Compound  Functional  Remark  Result
single adatom of In on a one-layer-thick MoTe2 sheet  rev-vdW-DF2  the same calculation in r2SCAN+rVV10 missed its lab check on barriers; the program warned about an electronic state  hopping diffusion barrier E_hop along the lowest-barrier direction 0.086 eV
single adatom of Nb on a one-layer-thick WSe2 sheet  HSE06//r²SCAN+rVV10  the same calculation in r2SCAN+rVV10 missed its lab check on barriers; the adatom is metastable, as it's lower once it enters or rearranges the surface  hopping diffusion barrier E_hop along the lowest-barrier direction 0.368 eV
tungsten adatom on iron (100)  RPBE  the same calculation in r2SCAN+rVV10 missed its lab check on barriers  hopping diffusion barrier E_hop along the lowest-barrier direction 0.408 eV; surface exchange barrier 0.416 eV
single W adatom on Mo(110) with Mn in a quarter of its top layer  r²SCAN+rVV10  not checked against measurements; the added element's arrangement is assumed  hopping diffusion barrier E_hop along the lowest-barrier direction 0.596 eV; surface exchange barrier 2.157 eV
lone zinc adatom on the bare (-111) facet of monoclinic-phase HfO2  PBEsol  the same calculation in r2SCAN+rVV10 missed its lab check on barriers  hopping diffusion barrier E_hop along the lowest-barrier direction 0.269 eV; ΔE_hop, second easiest direction 0.274 eV
a single Cu adatom on Al(111) under 3% of biaxial tension  RPBE  not checked against measurements  hopping diffusion barrier E_hop along the lowest-barrier direction 0.034 eV; surface exchange barrier 0.189 eV
adsorbed Ni monomer on Ru(0001) stretched biaxially by 3%  r²SCAN+rVV10  not checked against measurements  hopping diffusion barrier E_hop along the lowest-barrier direction 0.367 eV
a single Mn adatom on Hf(0001)  r²SCAN+rVV10  this method missed its lab check on barriers; the adatom is metastable, as it's lower once it enters or rearranges the surface; the slab's magnetism may be an artefact  hopping diffusion barrier E_hop along the lowest-barrier direction 0.122 eV